Within r²SCAN with spin–orbit coupling, Pb(SCN)2 (lead thiocyanate) [C2/c] is found to have a r2SCAN band gap with spin-orbit coupling of 2.46 eV.

Within r²SCAN+rVV10 shifted to the HSE06 gap, Ga2MgLiBr5 [Cmc21] is found to have a direct absorption edge (α = 1 μm⁻¹) of 3.39 eV, a computed optical absorption onset relative to E_g of 0.50 eV, a direct absorption edge (α = 10 μm⁻¹) of 3.86 eV, an optical absorption coefficient for vertical transitions at a wavelength of 589 nm of 0.00 per μm and a maximum theoretical PV efficiency for a 0.5-micrometer-thick absorber (direct absorption only) of 1.5 %.